First-principles data

We ran TM on monoclinic Al1 As1 Se1 in #11 and found that its directionally averaged hole effective mass (harmonic mean) is 0.825 mₑ. We ran mBEEF on rhombohedral Cu1 In1 Se2 in #166 ((0001) biaxial strain, ε = -1.5%) and found that its density of states within about 0.2 eV of the Fermi energy is 0.454 states/eV per atom and its average Fermi velocity is 4.444 10⁵ m/s.